Simulation summary

compound; symmetry; case; method; remark; result
Cd3PbS3Te; P3m1; -; r²SCAN; -; formation energy -0.6 eV/atom
ordered Si1.5Sn0.25Ge0.25C; Cm; -; PET-MAD-S 1.6 (machine-learned potential); -; "polycrystalline shear wave velocity 4.306 km/s; θD from elastic constants 579.8 K"
Sr2Sb2O2S3; C2/m; -1.2% biaxial strain in the (001) plane; PBEsol+D3; -; "E_strained − E_unstrained 2.314 meV/atom; mean in-plane stress σ∥ (positive = tensile) -1.539 GPa"
CoPt3O6; Cmmm; at 4 GPa; MS1; not the ground state; net magnetization 0.3 μB/atom
FrCdI2Cl; P4/mmm; -; GGA-PBEsol; -; formation energy -1.2 eV/atom
NaMgBi; R-3m; -; r²SCAN; -; mean atomic volume 30 A^3/atom
ordered KAgCdSe0.5S1.5; P1; -; r²SCAN; -; average distance from S to its 3 nearest neighbors 2.525 Å
ordered Ni2Si0.5Ge0.5; Imma; -; GGA-PBEsol; -; formation energy -0.4 eV/atom